DFT results

At the r2SCAN+D3(BJ)-ATM level, Cd2Mg2Se3Te(11-20) (space group R3m, No. 160) (8.7 Å film) shows an ionization energy of 5.88 eV.